Computed values

Within r²SCAN, Zr₄N₃ (zirconium nitride) (I4/mmm) is found to have a formation energy per atom of -1.69 eV/atom.

Within r2SCAN+D3(BJ), Br₂NbTe₂ (P-1) (+4.5% biaxial strain in the (001) plane) is found to have a calculated minimum direct band gap of 0.601 eV.

Within PBEsol+DMFT, LiSrCuF₆ (lithium strontium copper fluoride) (P312) (+0.75% uniaxial strain along [1-100]) is found to have a calculated band gap of 3.68 eV.

Within r²SCAN, CdGeIn₂O₆ (R-3) is found to have an electron effective mass of 0.20 m_0.

Within PBEsol, intermetallic BaPt₂Zn₂ (I4/mmm) (+1.12% shear strain between [100] and [001]) is found to have a DOS near EF (about ±0.2 eV) of 0.379 states/eV per atom, a ΔE vs. the undeformed cell of 0.289 meV per atom and a τ of 0.400 GPa.

Within HSE06, Mn3Si4 (I4/mmm) is found to have an atomic volume of 10.7 Å^3/atom.

intermetallic YZn₂Al (Amm2) was studied in r²SCAN, where its ρ equals 5.545 g/cc, its mean nearest-neighbour (NN) spacing equals 2.694 Å, its unit cell dimension a equals 6.614 Å, its unit-cell edge length b equals 4.400 Å, its lattice constant c equals 10.15 Å and its average distance from the Al site to its 5 nearest neighbors equals 2.651 Å.

Within PET-MAD-S 1.6 (machine-learned potential), intermetallic Mg₄AlSn (P4/mmm) is found to have an elastic tensor component C44 of 31.13 GPa, a Voigt-Reuss-Hill Poisson ratio ν_VRH of 0.244, a longitudinal acoustic velocity (polycrystalline average) of 5.366 km/s, a polycrystalline transverse sound velocity of 3.124 km/s and a Debye characteristic temperature from elastic data of 352.5 K.